Calculated properties

When the Va(O)–C(Al) center in alpha-aluminium oxide (charge 0, spin 1/2, about C1 symmetry, nucleus: Al with 6 O at 1.82 to 2.01 Å, 2.9 Å from the atom with the most spin) is calculated with r2SCAN on HSE06 geometries (remark: this charge is never the stable one; the isotropic part lacks core polarization), the isotropic component of the aluminum-27 hyperfine interaction is 15.6 MHz and the ²⁷Al dipolar hyperfine coupling b (A∥ = a_iso + 2b) is 1.66 MHz.
When Cl on N's site in wurtzite AlN in P63mc (charge -1, spin 1/2, about Cs symmetry, nucleus: Al with 4 N at 1.92 to 2.03 Å, 2.69 Å from the atom with the most spin) is calculated with PBEsol on HSE06 geometries (remark: the isotropic part lacks core polarization), the isotropic component of the aluminum-27 hyperfine interaction is -17.3 MHz and the ²⁷Al dipolar hyperfine coupling b (A∥ = a_iso + 2b) is -1.14 MHz.